BaTi2F10 in C2/c was studied in r2SCAN, where its average Bader volume of Ba equals 23.8 Å^3, its average Bader volume of Ti equals 6.5 Å^3 and its average Bader volume of F equals 13.9 Å^3.

Within r2SCAN, SrFe4Sb12 in Im-3 is found to have an average Bader volume of Sr of 18.8 Å^3, an average Bader volume of Fe of 13.6 Å^3 and an average Bader volume of Sb of 26.6 Å^3.